DFT-HSE06 gives AgLiS (F-43m) a calculated energy band gap of 1.58 eV.
DFT-PBE gives an ultrathin sheet of HfSeTe (#156) (1 ML) a calculated energy band gap of 0.00 eV.
DFT-PBEsol gives Mg2SnSiN4 (#82) a calculated energy band gap of 2.10 eV.
GW (G₀W₀@PBE) predicts that NaLiSe (#216) has a calculated energy band gap of 4.04 eV.
DFT (LDA) gives SnPb3SSe2Te (#47) a calculated energy band gap of 0.00 eV.
HSE06@PBE gives a sheet of Sb2Se2Te (R3m) (1 layer) a calculated energy band gap of 1.10 eV.
RPBE predicts that Mg2Zn3Cd3O8 (#6) has a calculated energy band gap of 0.72 eV.
DFT-PBEsol predicts that GaAlSb2 (#156) has a calculated energy band gap of 0.15 eV.